r2SCAN+rVV10 predicts that N2H8SiF6 in P63mc, no. 186 has an electron effective mass of 0.55 m0.
DFT-r2SCAN gives BiAg5S4 in Immm, no. 71 an electron effective mass of 0.34 m0.
DFT-r2SCAN predicts that NpCu2Tl2S4 in C2/m, no. 12 has an electron effective mass of 3.50 m0.
r2SCAN+rVV10 gives ZrSm3Rb3Se8 in R-3m, no. 166 an electron effective mass of 0.69 m0.
DFT-r2SCAN predicts that RuSrTeO6 in P312, no. 149 has an electron effective mass of 25.00 m0.
r2SCAN+U predicts that LuFeO3 in P63cm has an electron effective mass of 6.80 m0.
DFT-r2SCAN gives Cm3NbO7 in Cmcm, no. 63 an electron effective mass of 1.80 m0.
r2SCAN+rVV10 predicts that NdNaSe2 in R-3m, no. 166 has an electron effective mass of 0.49 m0.
DFT-r2SCAN gives K3PuO4(OH)2·2H2O in P21/c, no. 14 an electron effective mass of 41.00 m0.
r2SCAN+rVV10 gives Cs2S in P63/mmc, no. 194 an electron effective mass of 0.46 m0.
r2SCAN+rVV10 predicts that Ba2BiInS5 in Cmc21 has an electron effective mass of 0.33 m0.
r2SCAN+rVV10 gives ScEr2K3Se6 in C2/m, no. 12 an electron effective mass of 0.63 m0.
r2SCAN+rVV10 predicts that HAsO2 in Pna21, no. 33 has an electron effective mass of 1.50 m0.
r2SCAN+rVV10 predicts that GaYPo2 in R-3m, no. 166 has an electron effective mass of 0.45 m0.
DFT-r2SCAN gives CuMgV2O7 in P2/c an electron effective mass of 12.00 m0.
r2SCAN+rVV10 gives In2CuAgTe4 in I-4, no. 82 an electron effective mass of 0.07 m0.
DFT-r2SCAN gives Li4O4C in Cm, no. 8 an electron effective mass of 1.10 m0.
r2SCAN+rVV10 gives Sr5Al2Sb6 in Pnma an electron effective mass of 1.40 m0.
r2SCAN+U+rVV10 predicts that Ni(HSeO3)2·4H2O in C2/c, no. 15 has an electron effective mass of 11.00 m0.
r2SCAN+rVV10 predicts that HoPm2Rb3Te6 in C2/m, no. 12 has an electron effective mass of 0.49 m0.
r2SCAN+rVV10 gives Au3Pr3Sb4 in I-43d, no. 220 an electron effective mass of 0.28 m0.
r2SCAN+rVV10 predicts that LuRbSiS4 in Pnma, no. 62 has an electron effective mass of 0.96 m0.
r2SCAN+rVV10 predicts that YK3Sb2Te6 in C2/m, no. 12 has an electron effective mass of 0.46 m0.
r2SCAN+rVV10 predicts that CsLi2SeBr in I4mm has an electron effective mass of 0.46 m0.